Computed values

Al8As3PSb4 in R-3m; SCAN+rVV10 (remark: doubtful: it includes the strain energy of another functional's geometry); formation energy referenced to the R-3m phases of Al2AsSb and Al2PSb 2.864 meV/atom
ordered AlAs0.25P0.25Sb0.5 in P2/m; LAK (remark: doubtful: it includes the strain energy of another functional's geometry); formation energy referenced to the R-3m phases of Al2AsSb and Al2PSb 4.729 meV/atom